First-principles data

With DFT (PBEsol), we obtain for the (11-20) face of V4AuAsN2 (P-6m2, #187) (4.5 Å thick film) a γ_surf of 2.02 J/m^2. Calculations on NbV4Pt5 (P4/mmm, #123) with HSE06 hybrid DFT yield a DOS near E_F (about ±0.4 eV) of 0.472 states/eV per atom. Calculations on Ti2V11 (R-3m, #166) with r2SCAN meta-GGA yield a lattice parameter a of 4.906 Å and a lattice constant c of 26.32 Å. With r2SCAN meta-GGA, we obtain for LaPtGa3 (Fmm2, #42) a calculated band-gap energy of 0.00 eV. Calculations on the point defect Ga_Ta in Ta2Co (I4/mcm, #140) (1 out of 16) with PET-OMat-S (machine-learned potential) yield a substitution energy of 0.72 eV. Calculations on the point defect Al_Sn (site 1 of 3) in ordered Sn0.1875Ge0.6875Si0.125 (P3m1, #156) (1 out of 9) with DFT-LDA yield a calculated electronic gap between occupied and empty levels of 0.000 eV. Calculations on LaAlTa2O8 (Cm, #8) with HISS yield a calculated largest energy gap near the Fermi level of 5.762 eV and a calculated electronic gap between occupied and empty levels of 5.762 eV. Calculations on Ta substituting for Sn in MnCo2Sn (Fm-3m) (1 in 8) with SOGGA yield a DOS near E_F (about ±0.4 eV) of 0.442 states/eV per atom, a degree of spin polarisation around E_F of 46.39 %, a total spin magnetic moment of the cell of 41.01 μ_B and a largest local magnetic moment (spin contribution) of 3.349 μ_B. Calculations on a film with its surfaces parallel to the (110) planes of FeCoAl2 (approx. thickness 8 Å, Pt instead of the outermost Co) with PBEsol+DMFT yield a largest local d moment surviving at long times in the paramagnet of 1.201 μ_B, a largest instantaneous d-shell magnetic moment of 1.946 μ_B and a quasi-particle mass in units of the bare band mass of 2.152. Calculations on the point defect In_Ge (next to 4 Cu and 4 V) in ZrVCu2Ge4 (P4mm, #99) (1 out of 16) with r2SCAN+SOC yield a DOS near E_F (about ±0.4 eV) of 0.333 states/eV per atom. Calculations on the (010) face of Mg2Cd3Se2Te3 (Cm, #8) (6.7 Å thick film) with BEEF-vdW yield a calculated band-gap energy of 1.83 eV. Calculations on the (11-20) surface of LaGa2Ge2 (P-3m1) (6.6 Å film) with r2SCAN meta-GGA yield a work function φ of 3.66 eV. With r2SCAN+SOC, we obtain for the (010) face of LaY5As6 (C2/m, #12) (18.5 Å thick film) a DOS near E_F (about ±0.2 eV) of 0.176 states/eV per atom. Calculations on Tl2Se5 (C2/m, #12) with r2SCAN meta-GGA (remark: doubtful) yield a directionally averaged hole effective mass (harmonic mean) of 0.429 m_0. Calculations on the (110) face of L10 VPt (13.2 Å thick film) with r2SCAN meta-GGA yield an average nearest-neighbor distance of 2.636 Å, an extent of the slab's atomic coordinates along the surface normal of 11.30 Å and a minimum nearest-neighbour distance of 2.562 Å. Calculations on Fe substituting for Co (site 6 of 6) in Co3Pd2 (P3m1) (16.7% Fe) with DFT (PBEsol) yield a DOS near E_F (about ±0.4 eV) of 0.936 states/eV per atom, a degree of spin polarisation around E_F of -54.56 %, a total spin magnetic moment of the cell of 12.72 μ_B and a largest local magnetic moment (spin contribution) of 2.873 μ_B.